DFT results

## Np1 O4 Rb2 Sr1 [P2/m]
r2SCAN shifted to the HSE06 gap results
onset of direct absorption at 1 per μm: 3.37 eV
theoretical onset above band gap: 0.27 eV
onset of direct absorption at 10 per μm: 3.44 eV
direct absorption at 589 nm: 0.00 per μm
efficiency of an ideal solar cell 0.5 μm thick by direct absorption: 2.2 %

## Mg1 Mn1 Na2 O4 [P2/m]
r2SCAN+U shifted to the HSE06 gap results
onset of direct absorption at 1 per μm: 3.63 eV
theoretical onset above band gap: 0.62 eV
onset of direct absorption at 10 per μm: 4.03 eV
direct absorption at 589 nm: 0.00 per μm
efficiency of an ideal solar cell 0.5 μm thick by direct absorption: 0.9 %

## Mg1 Mn1 O6 Si1 Zn1 [Cmce]
r2SCAN+U shifted to the HSE06 gap results
onset of direct absorption at 1 per μm: 3.22 eV
theoretical onset above band gap: 0.09 eV
onset of direct absorption at 10 per μm: 4.13 eV
direct absorption at 589 nm: 0.00 per μm
efficiency of an ideal solar cell 0.5 μm thick by direct absorption: 2.3 %

## Ba3 Li1 O6 Ta1 [R$\bar{3}$c]
r2SCAN shifted to the HSE06 gap results
onset of direct absorption at 1 per μm: 5.03 eV
theoretical onset above band gap: 0.17 eV
onset of direct absorption at 10 per μm: 5.57 eV
direct absorption at 589 nm: 0.00 per μm
efficiency of an ideal solar cell 0.5 μm thick by direct absorption: 0.0 %